Simulation summary

Hf6CNO (P312) / HSE06 / average DOS within approximately ±0.2 eV of the Fermi level 0.469 states/eV per atom
VIr3 (Pm-3m) / TPSS / average DOS within approximately ±0.2 eV of the Fermi level 0.518 states/eV per atom / average Fermi velocity 4.893 10⁵ m/s
ZnNb2B6 (P6/mmm) / HSEsol / average DOS within approximately ±0.2 eV of the Fermi level 0.154 states/eV per atom / G_VRH 205.3 GPa / E_VRH 493.3 GPa / second-order elastic constant C11 605.2 GPa / second-order elastic constant C12 135.6 GPa / second-order elastic constant C13 130.3 GPa
TaCu3 (Pm-3m) / HSE06 / average DOS within approximately ±0.2 eV of the Fermi level 0.916 states/eV per atom / average Fermi velocity 2.971 10⁵ m/s / second-order elastic constant C11 121.1 GPa / second-order elastic constant C12 172.2 GPa / second-order elastic constant C44 58.70 GPa
FePtF6 (R-3), keeping the CuPtF6 lattice / PBEsol / average DOS within approximately ±0.2 eV of the Fermi level 0.300 states/eV per atom / spin polarization P close to the Fermi level -99.99 % / max. atomic spin moment ms 3.647 μB
LaTi2Si4 (I4/mmm), keeping the LaTi2Ga4 lattice / HSE06 / average DOS within approximately ±0.2 eV of the Fermi level 0.324 states/eV per atom
Y3Ag2 (Cmmm) / HSE06 / average DOS within approximately ±0.2 eV of the Fermi level 0.635 states/eV per atom
LaAg3Al2 (P6/mmm) / r2SCAN+SOC / average DOS within approximately ±0.2 eV of the Fermi level 0.486 states/eV per atom
Ba2ZnAl7 (P-4m2) / HSE06 (remark: doubtful) / average DOS within approximately ±0.2 eV of the Fermi level 0.245 states/eV per atom
MgSc3N (Pm-3m) / WC / average DOS within approximately ±0.2 eV of the Fermi level 1.173 states/eV per atom
Au5InGe (P4/mmm) / LDA / average DOS within approximately ±0.2 eV of the Fermi level 0.346 states/eV per atom
TaCu5 (Cmmm) / WC / average DOS within approximately ±0.2 eV of the Fermi level 0.607 states/eV per atom
TiTaMnNi (F-43m), (001) biaxial strain, ε∥ = +1%, ε⊥ = 0 / r2SCAN+SOC / average DOS within approximately ±0.2 eV of the Fermi level 1.092 states/eV per atom / average Fermi velocity 2.695 10⁵ m/s / energy difference ΔE with respect to the unstrained lattice 3.926 meV/atom / mean biaxial stress (tension positive) 4.417 GPa
Sc2TiZn6 (P6/mmm) / PBEsol+SOC / average DOS within approximately ±0.2 eV of the Fermi level 0.729 states/eV per atom / max. atomic spin moment ms 0.413 μB / largest single-atom μ_orb (magnitude) 0.007 μB
ScNb4Cu (P4/mmm), on the lattice of ScZr4Cu / vdW-DF2 / average DOS within approximately ±0.2 eV of the Fermi level 1.780 states/eV per atom
ScHfRuPt (F-43m), on the lattice of ScHfRuCo / HISS+SOC / average DOS within approximately ±0.2 eV of the Fermi level 0.547 states/eV per atom / average Fermi velocity 5.247 10⁵ m/s